Computed values

Formula & Space group & System & Theory & Remark & Result \\
\hline
cubic W & Im-3m & Co_W at a ⟨100⟩-type edge dislocation, b = ⟨100⟩, ξ ∥ ⟨011⟩, (011) glide plane, defect repeated periodically every 8.9 Å along the line & RPBE on PBEsol geometries & the same calculation in r2SCAN missed its lab check & binding energy to the dislocation (positive = attractive) 2.20 eV \\
non-crystalline Ga-Zn oxide of metal composition Ga:Zn = 1:1 & - & O atom (bonded to 1 Ga and 2 Zn at 1.83 to 1.92 Å), non-defective cell, melt-quench realization 7 & HSE06 on r²SCAN geometries & such values missed their lab check; a learned potential made the glass & ¹⁷O quadrupole coupling C_Q (eQV_zz/h) 5.36 MHz \\
clean MgO(100) surface & - & ordered monolayer of the thiol C8H18S (R-SH → RS* + H*, R = octyl, H* on a surface anion), coverage 3.79 molecules nm⁻², 1 per surface cell & rev-vdW-DF2 & protons moved, so the layer isn't quite the equation's product & number of gauche defects in the tails 0 per cell; number of adsorbate–surface bonds averaged over the molecules 1 per molecule; adsorbate sulfur to surface magnesium bond length 2.83 Å \\
surface-hydroxylated m-ZrO2(-111) (4.5 OH_br/nm²) & - & N atom (bonded to H, C and Si; accepting an H bond from O) of intact adsorbed SiH2(NHtBu)2, adsorbed at an areal density of 0.75/nm² & HSE06 ΔSCF on r²SCAN+rVV10 geometries & not checked against measurements; a bond of the surface opens & core-level N 1s binding-energy shift (relative to N bonded to H, C and Si in gaseous SiH2(NHtBu)2) -0.72 eV \\
atomic N adsorbed on AlN(10-10), with one OH on each top Al and one H on each top N & - & areal density of adsorbates: 1.08 nm⁻² & r²SCAN+rVV10 & the surface is metastable, as it has a lower form; a bond of the surface opens & surface deformation energy 5.83 eV; interaction energy between the deformed adsorbate and the deformed surface -7.56 eV; non-local van der Waals contribution to the adsorption energy -0.11 eV; ΔE_ZPE on adsorption 0.13 eV; highest adsorbate harmonic frequency 1186 cm-1 \\
bare Ru(0001) surface & - & band of the Ru-O stretch of O bonded to Mo and Ru (one mode per cell) at the reacting site after the step MoO2Cl* → MoO2* + Cl* (earlier: MoO2Cl2 dissociates at its bond to Cl), cell area 1.0 nm² & GGA-PBEsol & such values missed their lab check in r2SCAN+rVV10; the product may have lower forms & ω_harm 399 cm-1 \\
ordered Hf0.5Zr0.5O2 & Pc & tantalum-on-hafnium substitution (Ta(Hf)), spin magnetic moments of 0 and 1 μB in charge states -3 and -4, respectively & HSE & such values missed their lab check & E_rel (q = -3, from the q = -4 geometry) 1.17 eV; Huang–Rhys factor on the q = -3 potential energy surface, starting from the q = -4 structure 56; accepting-mode phonon energy ħΩ for charge state -3, along the -3/-4 configuration coordinate 17 meV; accepting-mode phonon energy ħΩ for charge state -4, along the -3/-4 configuration coordinate 13 meV \\
single Ti atom adsorbed at the B step edge (triangular microfacet) of Ir(111) & - & - & RPBE & the same calculation in r2SCAN+rVV10 missed its lab check on metal adatoms & adatom adsorption energy at the lower step edge, referenced to the isolated atom (negative if bound) -6.709 eV \\
amorphous indium gallium zinc oxide with an atomic ratio of In:Ga:Zn = 1:4:1 & - & Ga atom (bonded to 4 O at 1.84 to 1.89 Å), non-defective cell, melt-quench realization 5 & r²SCAN & such values missed their lab check; a learned potential made the glass & ⁷¹Ga C_Q -12.5 MHz; electric-field-gradient (EFG) asymmetry η 0.47 \\
tetragonal WSi2 & I4/mmm & W_Si-V_Si pair & RPBE & the same calculation in r2SCAN missed its lab check on diffusion in compounds; a lower path may exist; uses lower magnetic states in which it wasn't relaxed; may not be converged with the cell's size & E_a of diffusion along [001], formation energy included, stoichiometric material at 300 °C 7.90 eV \\
clean TiN(100) surface & - & one impact of a neutral 50 eV Ar atom, θ = 0°, impact parameters 1.08 Å to the topmost N and 1.12 Å to Ti 0.2 Å below the top, T = 0 K, depth z positive into the slab from the highest host atom, z < 0 above it & r²SCAN molecular dynamics & one trajectory, not a mean & slab kinetic energy at 31.8 fs 21.17 eV; slab kinetic energy at 97.5 fs 15.05 eV; slab kinetic energy at 138 fs 16.74 eV; slab kinetic energy at 160.3 fs 14.99 eV; slab kinetic energy at 194.3 fs 12.85 eV; slab kinetic energy at 236.7 fs 12.14 eV \\
hydroxylated bixbyite In2O3(111), OH_br density = 3.4 nm⁻² (br = bridging) & - & reaction O-H* + Sn(iPr)(NMe2)3 → O-Sn(iPr)(NMe2)2* + HNMe2 (first ligand exchange), 1.78 nm² surface cell & RPBE//r²SCAN+rVV10 & r2SCAN+rVV10 missed its lab check on barriers; the path ends above the lowest product, and the step's own rise may be far lower & E_a,overall incl. desorption (largest energy increase from any state to a later one) 0.74 eV \\
Ti on the Al site at the coincidence interface between RuAl(110) and Ta-terminated TaN(0001) in the WC structure & - & areal solute density 1/1.51 nm⁻², commensurate 6:10 surface cells, θ = 24.7°, ε(TaN) = 1.6%, -0.5% & RPBE & the same calculation in r2SCAN missed its lab check; an idealized interface, with no sites tried inside the TaN; the conductor would break within itself first & solute-induced change in the work of separation per solute atom in the Rice-Wang model, solute on the RuAl side after fracture (negative = embrittling) -0.05 eV \\
single Ag atom adsorbed at an A-type, square-microfaceted step of Zr(0001) & - & - & GGA-PBEsol & the same calculation in r2SCAN+rVV10 missed its lab check on metal adatoms & adatom adsorption energy at the lower step edge, referenced to the isolated atom (negative if bound) -3.682 eV \\
an As vacancy near the interface of pseudomorphic Al0.25Ga0.75As on GaAs(001) & - & 0.7 Å into the GaAs from interface 1, at a site bonded to 4 Ga & HSE & one site in one model; the defect moves or rebonds away from this site; not converged with the cell's size; this method missed its lab check; includes rebonding & ΔQ (-1/-3) 21.4 amu^½ Å \\
amorphous indium gallium zinc oxide with an atomic ratio of In:Ga:Zn = 2:3:1 & - & O atom (bonded to 1 In and 2 Ga; 2.60 Å from the defect) at interstitial H (charge -1; as a hydroxyl; nearest metals Ga at 2.1 Å, Ga at 2.3 Å, In at 2.4 Å, Zn at 2.7 Å and Zn at 3.2 Å) & r²SCAN & not checked against measurements; a learned potential made the glass; the structure isn't a minimum in HSE06; metals trap two of the electrons, and in HSE06 such forms are almost never as stable as charge +1; without the cell's charged background, about 0.2 eV higher per unit of positive charge; with the core hole its sign may differ & O 1s binding energy shift without final-state effects, relative to the O average in the defect-free film 0.00 eV; initial-state contribution to the O 1s binding energy shift, referenced to the same atom with no defect present 0.14 eV \\
TiAlN2 & I41/amd & S trapped at a vacancy of Al, S next to 2 N, one Ti atom moved from its own site to a site of Al & r²SCAN & not checked against measurements; the small cell strains the interstitial, raising its energy; the lone vacancy reconstructs, with one Ti atom moved from its own site to a site of Al & E_b of interstitial S to the vacancy (no ZPE, E_b > 0 for attraction) 1.10 eV; ZPE-corrected binding energy of interstitial sulfur to the vacancy (positive for attraction) 1.11 eV \\
2H-MoSe2 & P63/mmc & strontium-on-molybdenum substitution (Sr(Mo)) & HSE & - & Sr–Se nearest-neighbour bond length for charge 0 2.76 Å; displacement of Sr from the lattice site in charge state 0 0.19 Å; Sr–Se nearest-neighbour bond length for charge -1 2.79 Å; displacement of Sr from the lattice site in charge state -1 0.02 Å; Sr–Se nearest-neighbour bond length for charge -2 2.78 Å; displacement of Sr from the lattice site in charge state -2 0.03 Å \\
non-crystalline In-Ga oxide of metal composition In:Ga = 1:1 & - & O atom (bonded to 2 In and 1 Ga; 2.83 Å from the defect) at an O vacancy with one H 4.3 Å away (charge -1; as H on metal; the missing O was bonded to 1 In and 2 Ga; the metals nearest to the vacant site are Ga at 1.6 Å, Ga at 1.7 Å, In at 1.8 Å, Ga at 2.7 Å and Ga at 4.2 Å) & r²SCAN & not checked against measurements; a learned potential made the glass; metals trap two of the electrons, and in HSE06 such forms are almost never as stable as charge +1; without the cell's charged background, about 0.2 eV higher per unit of positive charge; with the core hole its sign may differ & O 1s binding energy shift without final-state effects, relative to the O average in the defect-free film -0.24 eV; initial-state contribution to the O 1s binding energy shift, referenced to the same atom with no defect present -0.13 eV \\
MoP & P-6m2 & Zn migration by the vacancy mechanism, on Mo's site, paired with a vacancy of Mo, rich limits set by the pure elements or spontaneous vacancies, ignoring other compounds & r²SCAN & this method missed its lab check; a structure wasn't relaxed in its final electronic state; a saddle isn't fully relaxed; diffusion in real samples may be far faster & Q with thermal equilibrium vacancies (Mo-rich limit) 5.89 eV; Q with thermal equilibrium vacancies (P-rich limit) 4.47 eV \\
Q³ α-cristobalite SiO2(101) surface (4.9 SiOH nm⁻²) & - & band of the Si-O stretch of OH bonded to Si (mixed with the bend of OH bonded to Si; motion of the slab's own bonds; the lower in wavenumber of 2 such; one mode per cell) at the reacting site before the step O-MoCl4* + N2H4 → O-MoCl3(NHNH2)* + HCl (earlier: MoCl5 binds at O-H and loses Cl as HCl), cell area 1.6 nm² & rev-vdW-DF2 & not checked against measurements & absolute IR intensity A per cell (E-field perpendicular to the surface) 11 km/mol \\
a single Pt adatom on monolayer 1T-ZrS2 & - & - & transition-state theory on rev-vdW-DF2 with r²SCAN+rVV10's prefactor & the same calculation in r2SCAN+rVV10 missed its lab check on barriers & hopping rate per path in the easiest direction at 25 °C 68 s⁻¹; hopping rate per path in the easiest direction at 100 °C 8900 s⁻¹; hopping rate per path in the easiest direction at 250 °C 2.3e+06 s⁻¹; hopping rate per path in the easiest direction at 400 °C 5e+07 s⁻¹ \\
low-density non-crystalline InGaZnO4 (mass density 4.75 g/cm³) & - & In atom (bonded to 5 O; 3.71 Å from the defect) at two interstitial H from a split H2 (charge 0; as one H on metal and a hydroxyl; the metals nearest to either H are Zn at 1.6 Å, Ga at 2.5 Å, Zn at 2.5 Å, Ga at 3.2 Å and In at 3.7 Å) & HSE06 on r²SCAN geometries & such values missed their lab check, which had only other elements; a learned potential made the glass & QCC C_Q for In-115 221 MHz \\
isolated TiO2(100) slab of 8 cation layers cleaved from bulk anatase (I41/amd) & - & 2×1 surface cell of 72 Å², each face with 2 units of 3 O exchanged for 2 N & r²SCAN+rVV10 & not checked against measurements & cation-plane spacing d(1–2), numbered from the outermost plane, mean of top and bottom 1.876 Å; cation-plane spacing d(2–3), numbered from the outermost plane, mean of top and bottom 1.812 Å; cation-plane spacing d(3–4), numbered from the outermost plane, mean of top and bottom 1.972 Å; cation-plane spacing d(4–5), numbered from the outermost plane, mean of top and bottom 1.832 Å \\